Computed values

Compound; Space group; Functional; Total magnetic moment per atom [μB per atom]
RaSrCrAmO₆; #15; r2SCAN+U; 0.10
Rb₂VCl₄F₂; #12; r2SCAN+U+rVV10; 0.00